{"formula": "a-HfO2 (6.7 OH/nm²)", "case": "surface O atom (bonded to 2 Hf, and to Ta of the adsorbate; 1.2 Å below the adsorbate-free surface's top heavy atom) beside the adsorbed product of the step O-H* + Ta(NMe2)5 → O-Ta(NMe2)4* + HNMe2, at a coverage of 0.84/nm²", "xc": "PBEsol ΔSCF on r2SCAN+rVV10 geometries", "remark": "its lab check passed, but had no case like this; one small patch, and a learned potential made the glass; the product may have lower forms", "EB(O 1s) (adsorbate-free surface E_vac = 0, calibrated to one experimental line) [eV]": 534.78, "EB(O 1s) − EB(substrate O 1s) [eV]": 0.27}